First-principles data

r2SCAN+rVV10 gives a surface O atom (bonded to Ti, and to Ti of the adsorbate; level with the adsorbate-free surface's top heavy atom; one of 2 alike) beside the adsorbed product of the step O-H* + O-TiCl3* → (O)2TiCl2* + HCl (earlier: TiCl4 binds at O-H and loses Cl as HCl) on hydroxylated anatase TiO2(001), with 4.7 terminal OH per nm² (coverage 0.78 per nm²) (remark: the real surface's full reconstruction is left out; the product may have lower forms) an O-Ti bond distance of 1.82 angstrom and an O(surface)-Ti(adsorbate) bond distance of 1.76 angstrom.